DFT results

Compound	Symmetry	Method	Remark	Result
1L-MoS₂ on a TaS₂ electrode	-	r2SCAN+rVV10 with HSE06 band edges	this method failed a lab check: a barrier's change between two contacts, against spectra	n-type barrier height 1.72 eV; p-type barrier height 0.362 eV
Fm-3m CaF2(111) on P4/nmm TmOI(001)	-	r2SCAN+rVV10 with HSE06 band edges	4f levels left out	valence band offset Ev(film) − Ev(substrate) -3.40 eV; conduction band offset Ec(film) − Ec(substrate) 2.08 eV
tetragonal PrOBr(001) covered by cubic TiN(100)	-	r2SCAN+rVV10 with HSE06 band edges	this method failed a lab check: a barrier's change between two metals on one substrate; 4f levels left out	n-type barrier height 0.638 eV; p-type barrier height 4.74 eV
Cr₄ZnAsS₄	P3m1, No. 156	r²SCAN	-	ε_misfit on GaN(0001) (best match with symmetry retained) 1.8 %; minimum matching area on GaN(0001) within 2% lattice mismatch 35 Å²; in-plane strain for the best simple symmetry-conserving match to (0001)-oriented GaN 11.9 %; ε_misfit on GaN(0001) (best simple lattice match) 11.9 %
TaN(101̄0) (P6̄m2) grown on cubic MgO(100), lattice match 2	-	r2SCAN+rVV10	-	shortest interatomic distance across the interface 2.75 angstrom; dipole potential step across the interface 0.328 eV
Fm-3m Pt(100) on R-3m NaRhO2(10-14)	-	r2SCAN+rVV10 with HSE06 band edges	this method failed a lab check: a barrier's change between two metals on one substrate	n-type barrier height 2.08 eV; p-type barrier height 1.16 eV
pyrochlore WO₃	-	r²SCAN	-	shear modulus G 111 GPa; tensile modulus 262 GPa
Im-3m Mo(111) on Fm-3m CdF2(111)	-	r2SCAN+rVV10 with HSE06 band edges	this method failed a lab check: a barrier's change between two metals on one substrate	n-type barrier height 0.936 eV; p-type barrier height 4.29 eV
cubic ScS(100) grown on cubic Li₃Sb(100)	-	r2SCAN+rVV10	this method failed a lab check: work of separation	work per unit area to separate the interface into two free surfaces 0.700 J/m2
tetragonal Cu₂ZnGeS₄(110)/cubic Mg₂Sn(110) heterojunction	-	r2SCAN+rVV10 with HSE06 band edges	-	valence band offset Ev(film) − Ev(substrate) -0.952 eV; conduction band offset Ec(film) − Ec(substrate) 0.668 eV
1L-GaS on a TaN(100) electrode	-	r2SCAN+rVV10 with HSE06 band edges	the sheet didn't stay whole; this method failed a lab check: a barrier's change between two contacts, against spectra	n-type barrier height 0.717 eV; p-type barrier height 2.56 eV
tetragonal ZrO₂(100)/monoclinic Cu₂SiS₃(010) heterojunction	-	r2SCAN+rVV10 with HSE06 band edges	-	valence band offset Ev(film) − Ev(substrate) -3.48 eV; conduction band offset Ec(film) − Ec(substrate) -0.296 eV
junction between GaSb₀.₉₃₇₅As₀.₀₆₂₅ and AlAs on In₀.₄₉Ga₀.₅₁As(001)	-	HSE06+SOC	-	conduction band offset Ec(second layer) − Ec(first layer) -0.282 eV; valence band offset Ev(first layer) − Ev(second layer) 1.29 eV; calculated band gap Eg of the first layer 0.667 eV; calculated band gap Eg of the second layer 1.67 eV
cubic Mg₂Si(110) grown on monoclinic As₂Se₃(010)	-	r2SCAN+rVV10	-	work per unit area to separate the interface into two free surfaces 0.736 J/m2; shortest interatomic distance across the interface 2.55 angstrom; dipole potential step across the interface -0.686 eV
tetragonal WB(001) grown on orthorhombic V₂B₃(010)	-	r2SCAN+rVV10	-	work per unit area to separate the interface into two free surfaces 5.82 J/m2; shortest interatomic distance across the interface 2.07 angstrom; contact potential 0.570 eV
Ga₃Nb₄Lu₂C₃ (110) surface	Cmcm, No. 63	r²SCAN	-	surface energy per unit area 2.1 J/m2
cubic SrSe(100) grown on cubic LuNiSb(100)	-	r2SCAN+rVV10	-	work per unit area to separate the interface into two free surfaces 1.49 J/m2; shortest interatomic distance across the interface 2.62 angstrom; dipole potential step across the interface -1.58 eV
trigonal CaI₂(0001)/hexagonal BN(0001) heterojunction	-	r2SCAN+rVV10 with HSE06 band edges	-	valence band offset Ev(film) − Ev(substrate) -0.111 eV; conduction band offset Ec(film) − Ec(substrate) -1.35 eV
junction between Ga₀.₅₆₂₅In₀.₄₃₇₅As and Ga₀.₅Al₀.₅As on GaAs(110)	-	HSE06+SOC	-	conduction band offset Ec(second layer) − Ec(first layer) 0.642 eV; valence band offset Ev(first layer) − Ev(second layer) 0.496 eV; calculated band gap Eg of the first layer 0.804 eV; calculated band gap Eg of the second layer 1.94 eV
Ga₆Mo₃Nb₅Lu₄C₆	Cm, No. 8	GGA-PBEsol	-	E_form -0.5 eV/atom
YGe on SiGe(110)	-	r2SCAN with HSE06 band edges	-	n-type barrier height 0.727 eV; p-type barrier height 0.308 eV
orthorhombic ScAlO₃(100) grown on cubic CdS(110)	-	r2SCAN+rVV10	-	work per unit area to separate the interface into two free surfaces 0.661 J/m2; shortest interatomic distance across the interface 2.18 angstrom; dipole potential step across the interface -0.620 eV
P63/mmc La(0001) on I41/amd ZrSiO4(100)	-	r2SCAN+rVV10	this method failed a lab check: work of separation	work per unit area to separate the interface into two free surfaces 1.79 J/m2
junction between Si and Sn₀.₀₃₁₂₅Ge₀.₉₆₈₇₅ on Si₀.₉₅₅Ge₀.₀₄₅(110)	-	HSE06+SOC	-	conduction band offset Ec(second layer) − Ec(first layer) 0.0746 eV; valence band offset Ev(first layer) − Ev(second layer) -1.13 eV; calculated band gap Eg of the first layer 1.11 eV; calculated band gap Eg of the second layer 0.0581 eV
hexagonal GaN(101̄0)/monoclinic ZnSiO₃(100) heterojunction	-	r2SCAN+rVV10 with HSE06 band edges	-	valence band offset Ev(film) − Ev(substrate) 1.64 eV; conduction band offset Ec(film) − Ec(substrate) -0.707 eV
cubic GaAs(110)/monoclinic GdTaO₄(001) heterojunction	-	r2SCAN+rVV10 with HSE06 band edges	4f levels left out	valence band offset Ev(film) − Ev(substrate) 3.87 eV; conduction band offset Ec(film) − Ec(substrate) -0.427 eV
Fm-3m NaCl(100) on R-3m KHoS2(10-14)	-	r2SCAN+rVV10	-	work per unit area to separate the interface into two free surfaces 0.252 J/m2; shortest interatomic distance across the interface 2.99 angstrom; dipole potential step across the interface -0.455 eV
cubic Pd(110) grown on cubic MgAu(110)	-	r2SCAN+rVV10	-	work per unit area to separate the interface into two free surfaces 3.11 J/m2; shortest interatomic distance across the interface 2.49 angstrom; contact potential 0.592 eV
tetragonal Zr₃GeO₈(001)/tetragonal SrO₂(001) heterojunction	-	r2SCAN+rVV10 with HSE06 band edges	-	valence band offset Ev(film) − Ev(substrate) -1.76 eV; conduction band offset Ec(film) − Ec(substrate) -0.750 eV
HfO₂(010) (Pbca) covered by cubic Cu(100)	-	r2SCAN+rVV10 with HSE06 band edges	this method failed a lab check: a barrier's change between two metals on one substrate	n-type barrier height 1.81 eV; p-type barrier height 4.20 eV
Al₃Os₄Ta	I4/mmm, No. 139	r²SCAN	-	D_calc 15.01 g/cm^3; formation energy ΔEcp relative to the most competing phases 12 meV atom⁻¹; cohesive energy Ec 6.95 eV/atom; DOS at EF 0.56 per eV per atom
P63/mmc Ti(0001) on R3m GeTe(11-20)	-	r2SCAN+rVV10	this method failed a lab check: work of separation	work per unit area to separate the interface into two free surfaces 2.72 J/m2